{"compound": "VFeB₆", "space_group": "Pmn2₁, orthorhombic", "method": "DFT-r2SCAN", "mass density [g cm⁻³]": 4.81, "energy relative to competing phases [meV per atom]": 38, "cohesive energy of the solid [eV atom⁻¹]": 6.13, "Fermi-level density of states [per eV per atom]": 0.17}
{"compound": "(001) Cs₂SrB₃CN₂ surface", "space_group": "C2, monoclinic", "method": "r²SCAN+rVV10", "specific surface energy [J m-2]": 0.22}
{"compound": "KZrBi", "space_group": "I4/mmm, tetragonal", "method": "r²SCAN+rVV10", "maximum on-site magnetic moment [Bohr magnetons]": 0.41, "saturation magnetic polarisation Js [T]": 0.00, "magnitude of the spin polarization at the Fermi level [%]": 0.00, "energy by which FM order is favored over the best competing order [meV per magnetic atom]": -15}
{"compound": "(101̄1) ScNiAl surface", "space_group": "P6̄2m, hexagonal", "system": "spin-restricted", "method": "DFT-r2SCAN", "specific surface energy [J m-2]": 1.77}
{"compound": "TlCl₃ (thallium(III) chloride)", "space_group": "R3̄c, rhombohedral", "system": "(011̄2) surface", "method": "HSE06, with the vacuum from r²SCAN+rVV10", "ionisation potential at the HSE06 level [eV]": 8.97, "electron affinity (EA) from the HSE06 hybrid functional [eV]": 6.99}
{"compound": "HfTi3O8", "space_group": "P-4m2", "method": "r²SCAN+U", "bulk modulus [GPa]": 194}
{"compound": "(112) GdWN₃ surface", "space_group": "Pna2₁, orthorhombic", "method": "DFT-r2SCAN", "remark": "may be polar", "specific surface energy [J m-2]": 1.65}
{"compound": "Hf₅Sn₂B₈", "space_group": "P6̄m2, hexagonal", "method": "DFT-r2SCAN", "Wulff shape elongation": 1, "flatness of the Wulff construction": 5.27, "percentage of total facet area from the dominant form in the equilibrium morphology [%]": 70, "area-averaged γ of the equilibrium crystal shape (ECS) [J m-2]": 1.06, "formation energy of a 5 nm nanoparticle [eV atom⁻¹]": -0.720, "equilibrium morphology sphericity": 0.61}